formula; symmetry; case; theory; remark; N(E) within ~0.4 eV of E_F [states/eV per atom]
Nb₂O₂F₃; #15; +2% isotropic strain within the (001) plane; DFT (PBE); doubtful; 0.396